First-principles data

When Ag at an interstitial site (Agᵢ) in Nb (Im3̄m) is calculated with RPBE on r²SCAN geometries (remark: not checked against measurements), the dissolution energy of Ag, referenced to bulk Ag is 4.21 eV. We ran r²SCAN+rVV10 on rescaled r²SCAN geometries on P at an interstitial site (Pᵢ) in Al2 Au1 (Fm3̄m) (most stable, P-for-Au kick-out, P surrounded by 8 Al, host Au relaxed off lattice sites, μ_P from PH₃ with loss of H₂) (remark: not checked against measurements; the lowest interstitial has a host atom off its site, which may take a high barrier to reach; in the undisturbed crystal it would dissolve less, bind to vacancies more strongly and perhaps move faster) and found that its solution energy without ZPE correction is 1.50 eV and its solution energy including r2SCAN zero-point energy is 1.30 eV. When a Si dopant on an Al site (SiAl) in Al3 Nb1 (I4/mmm) (most stable of the symmetry-inequivalent sites) is calculated with PBEsol on r²SCAN geometries (remark: not checked against measurements), the solution energy of Si relative to bulk Si and bulk Al is 0.04 eV. We ran optB86b-vdW on r²SCAN geometries on an Y dopant on a Ru site (YRu) in Ru1 Si1 (Pm3̄m) (chemical potentials bounded by the elemental phases or spontaneous vacancy formation, competing compounds not considered) (remark: not checked against measurements; may not be converged with the cell's size) and found that its dissolution energy of Y from bulk Y (Ru-rich) is 2.63 eV and its dissolution energy of Y from bulk Y (Si-rich) is 2.03 eV. We ran PBE0-D3(BJ) on r²SCAN+rVV10 geometries on one Ne atom in Al₃O₃N with an amorphous structure (lowest-energy site in one cell, centered 2.24 Å from the nearest atom of the pristine glass, shortest contact Ne–O 2.38 Å) (remark: not checked against measurements; a learned potential made the glass) and found that its incorporation energy relative to the isolated gas species (negative if bound) is 0.97 eV. We ran optB86b-vdW on r²SCAN geometries on a Zn dopant on a vanadium site (Zn_{V}) in N1 V1 (P6̄m2) (chemical potentials bounded by the elemental phases or spontaneous vacancy formation, competing compounds not considered) (remark: not checked against measurements; a structure wasn't relaxed in its final electronic state) and found that its dissolution energy of Zn from bulk Zn (V-rich) is 4.80 eV and its dissolution energy of Zn from bulk Zn (N-rich) is 2.07 eV. We ran optB86b-vdW on r²SCAN geometries on an Os dopant on an Al site (OsAl) in Al2 Cu1 (I4/mcm) (chemical potentials bounded by the elemental phases or spontaneous vacancy formation, competing compounds not considered) (remark: not checked against measurements) and found that its dissolution energy of Os from bulk Os (Cu-rich) is 0.60 eV and its dissolution energy of Os from bulk Os (Al-rich) is 0.84 eV. We ran RPBE on rescaled r²SCAN geometries on the V_N–B complex in Al1 N1 Ti2 (P6₃/mmc) (relative to the defect-free crystal, B adjacent to 6 Ti, B₂H₆ as B source and H₂ as by-product, pure N as reservoir for the removed N) (remark: not checked against measurements) and found that its solution energy without ZPE correction is 2.41 eV and its solution energy including r2SCAN zero-point energy is 2.11 eV. When interstitial Ag in ZrC (Fm-3m) is calculated with RPBE on r²SCAN geometries (remark: not checked against measurements; it pushes an atom of C off its site), the dissolution energy of Ag, referenced to bulk Ag is 6.95 eV. When N trapped at a vacancy of Ta in Ta2C (P-3m1) (N next to 5 Ta and 1 C, host C displaced off the lattice sites, including the vacancy's formation, N taken from N2 gas, removed Ta referred to the pure element) is calculated with RPBE on rescaled r²SCAN geometries (remark: not checked against measurements), the solution energy without ZPE correction is 3.23 eV and the solution energy including r2SCAN zero-point energy is 3.26 eV. When a Sn dopant on an Ir site (SnIr) in Ir1 Si1 (Pnma) is calculated with optB86b-vdW on r²SCAN geometries (remark: not checked against measurements), the solution energy of Sn relative to bulk Sn and bulk Ir is 2.04 eV. When an additional cobalt atom in the amorphous TiSi₂O₆ matrix (net charge +1, Fermi energy at midgap, cell average over ground-state sites) is calculated with HSE06 on r²SCAN geometries (remark: not checked against measurements; a learned potential made the glass; charge or spin leaves the guest in some cells; the glass settled further in some cells), the solution energy referenced to the isolated Co atom is -3.54 eV. We ran PBEsol on r²SCAN geometries on Y on Nb's site in Nb4N3 (I4/mmm) (the lowest of the inequivalent sites, rich limits set by the pure elements or spontaneous vacancies, ignoring other compounds) (remark: not checked against measurements) and found that its dissolution energy of Y from bulk Y (Nb-rich) is -0.33 eV and its dissolution energy of Y from bulk Y (N-rich) is -2.36 eV. When an additional ruthenium atom in the amorphous TiSi₂O₆ matrix (net charge +1, Fermi energy at midgap, cell average over ground-state sites) is calculated with PBEsol on r²SCAN geometries (remark: not checked against measurements; a learned potential made the glass; charge or spin leaves the guest in some cells; this method may prefer other sites), the dissolution energy relative to bulk Ru is 3.34 eV and the solution energy referenced to the isolated Ru atom is -4.43 eV. We ran RPBE on r²SCAN geometries on a Bi dopant on a C site (Bi_{C}) in Al1 C1 V2 (P6₃/mmc) (remark: not checked against measurements) and found that its solution energy of Bi relative to bulk Bi and diamond is 10.05 eV. We ran DD-PBE0 on r²SCAN geometries on an additional tungsten atom in the amorphous GeSe matrix (net charge +4, Fermi energy at midgap, cell average over ground-state sites) (remark: not checked against measurements; a learned potential made the glass) and found that its solution energy referenced to the isolated W atom is -5.55 eV. We ran r2SCAN on interstitial Sn in WN (Pm-3m) (remark: not checked against measurements; it pushes an atom of W off its site) and found that its dissolution energy of Sn, referenced to bulk Sn is 4.80 eV. We ran PBEsol on r²SCAN geometries on Ti at a substitutional site (TiHf) in Hf (P6₃/mmc) (remark: not checked against measurements) and found that its dissolution energy of Ti, referenced to bulk Ti is 0.15 eV. When a Cd dopant on an Os site (CdOs) in Al1 Os1 (Pm3̄m) (chemical potentials bounded by the elemental phases or spontaneous vacancy formation, competing compounds not considered) is calculated with PBEsol on r²SCAN geometries (remark: not checked against measurements), the dissolution energy of Cd from bulk Cd (Os-rich) is 0.97 eV and the dissolution energy of Cd from bulk Cd (Al-rich) is 0.26 eV. We ran r²SCAN+rVV10 on r²SCAN geometries on an isolated Ir atom dissolved in bond-switching-generated amorphous SiO₂ of standard density (net charge -1, Fermi energy at midgap, cell average over ground-state sites) (remark: not checked against measurements; the glass is a bond-switching model) and found that its dissolution energy relative to bulk Ir is 5.84 eV and its solution energy referenced to the isolated Ir atom is -1.74 eV. When an extra Ta atom in amorphous Al2O3 (charge 0, mean over cells' lowest sites) is calculated with r2SCAN (remark: not checked against measurements; a learned potential made the glass), the dissolution energy relative to bulk Ta is 4.41 eV and the solution energy referenced to the isolated Ta atom is -3.51 eV. We ran rev-vdW-DF2 on r²SCAN+rVV10 geometries on one Ar atom in amorphous MgAl2O4 (at one cell's lowest site, centred 2.45 Å from the nearest atom of the undisturbed glass, closest contact Ar to Al 2.56 Å) (remark: not checked against measurements; a learned potential made the glass) and found that its incorporation energy relative to the isolated gas species (negative if bound) is 1.91 eV. We ran PBEsol on r²SCAN geometries on an In dopant on a C site (InC) in C1 Ti1 (Fm3̄m) (chemical potentials bounded by the elemental phases or spontaneous vacancy formation, competing compounds not considered) (remark: not checked against measurements) and found that its dissolution energy of In from bulk In (Ti-rich) is 5.31 eV and its dissolution energy of In from bulk In (C-rich) is 5.98 eV. When Bi at a substitutional site (BiOs) in Os (P6₃/mmc) is calculated with r2SCAN (remark: not checked against measurements), the dissolution energy of Bi, referenced to bulk Bi is 4.39 eV. We ran r²SCAN+rVV10 on r²SCAN geometries on an extra Ir atom in OSG (SiCOH) in which one quarter of the bridges are CH₂ (q = 0, average of the lowest-energy sites of the cells) (remark: not checked against measurements; the glass is a bond-switching model) and found that its dissolution energy relative to bulk Ir is 3.73 eV and its solution energy referenced to the isolated Ir atom is -3.84 eV. We ran r2SCAN on Na on Mo's site in MoC (P-6m2) (remark: not checked against measurements) and found that its solution energy of Na relative to bulk Na and bulk Mo is 5.75 eV. We ran r2SCAN on a Hf dopant on a Ti site (HfTi) in N1 Ti2 (P4₂/mnm) (chemical potentials bounded by the elemental phases or spontaneous vacancy formation, competing compounds not considered) (remark: not checked against measurements) and found that its dissolution energy of Hf from bulk Hf (Ti-rich) is 0.48 eV and its dissolution energy of Hf from bulk Hf (N-rich) is -1.73 eV. When an additional palladium atom in the amorphous InGaZnO₄ matrix (net charge +2, Fermi energy at midgap, cell average over ground-state sites) is calculated with HSE06 on r²SCAN geometries (remark: not checked against measurements; a learned potential made the glass), the solution energy referenced to the isolated Pd atom is -3.65 eV. We ran r2SCAN on a Mg dopant on a Sc site (MgSc) in Al1 Sc1 (Pm3̄m) (chemical potentials bounded by the elemental phases or spontaneous vacancy formation, competing compounds not considered) (remark: not checked against measurements) and found that its dissolution energy of Mg from bulk Mg (Sc-rich) is 0.91 eV and its dissolution energy of Mg from bulk Mg (Al-rich) is -0.08 eV. We ran PBEsol on r²SCAN geometries on an additional titanium atom in the amorphous Ta₄₀W₃₅Si₂₅ matrix (starting positions at the largest voids, after relaxation, mean over sites) (remark: not checked against measurements; a learned potential made the glass; the glass settled further at some sites) and found that its dissolution energy relative to bulk Ti is 0.58 eV. We ran RPBE on r²SCAN geometries on Mo on Al's site in RhAl (Pm-3m) (remark: not checked against measurements) and found that its solution energy of Mo relative to bulk Mo and bulk Al is 3.43 eV. When one H2 molecule in Y₂O₃ with an amorphous structure (lowest-energy site in one cell, centered 2.44 Å from the nearest atom of the pristine glass, shortest contact H–O 2.27 Å) is calculated with PBE0-D3(BJ) on r²SCAN+rVV10 geometries (remark: not checked against measurements; a learned potential made the glass; for the intact gas, which may also react with the glass), the incorporation energy relative to the isolated gas species (negative if bound) is -0.02 eV.